TiS₃ [Cmcm], atomically thin sheet, 3 monolayers | r²SCAN+D3(BJ) | calculated Eg: 0.4 eV; vs experiment: bulk TiS3 (P21/m): band gap 1.3 eV
Zr6VGa2, (10-10) film, about 13 Å thick (on the ordered crystal's own axes), with In for the outermost Ga | DFT-HSE06 | calculated Eg: 0.0 eV
Ni₅Ge(100) surface [Cmmm], thickness t = 7.1 Å | DFT-HSE06 | calculated Eg: 0.0 eV
YCuSTe [P2₁/c] | HISS+SOC | calculated Eg: 1.3 eV
Pt₄Sn(001) surface [Imma], thickness t = 14.7 Å | DFT-r2SCAN | calculated Eg: 0.0 eV
Cu₂GeO₃(010) surface [Cc], thickness t = 15.9 Å | DFT-HSE06 (remark: doubtful: the cells may differ in a second way, such as a distortion that only some of them made, so their differences needn't come from the stated change) | calculated Eg: 1.5 eV
W₄C₃(112̄0) surface [R3̄m], thickness t = 7.5 Å | TM | calculated Eg: 0.0 eV
MgTeO4 [P2/c] | DFT-HSE06 | calculated Eg: 3.8 eV
Cu7Zn2, (10-10) film, about 12 Å thick, with Au for the outermost Cu | DFT-HSE06 | calculated Eg: 0.0 eV
La₅Ir₂Zn₅(100) surface [C2/m], thickness t = 11.5 Å | HSE12s | calculated Eg: 0.0 eV
Sc₂Bi₂Se₄TeS [C2/m] | DFT-HSE06 | calculated Eg: 1.5 eV
16H polytype of CdI₂ [P6₃mc], atomically thin sheet, 1L | HSE12s | calculated Eg: 3.5 eV; vs experiment: bulk CdI2 (phase not stated): band gap 3.1 eV (bulk)